Simulation summary

compound; symmetry; method; remark; magnetic moment [μB per atom]
CaHo2O4; Fd-3m; r²SCAN; 4f moments left out; 0.00
CsKSe; #62; r2SCAN+rVV10; -; 0.00
NaLiNb2O6; #10; GGA-PBE; -; 0.00
ThPtGe; #186; GGA-PBEsol; -; 0.00
Hf2In5; #127; r²SCAN; -; 0.00
La3NI3; #162; r2SCAN+rVV10; -; 0.14
Rb2MgGe4; #216; r²SCAN; -; 0.00
ZrIrP; #216; r²SCAN; -; 0.00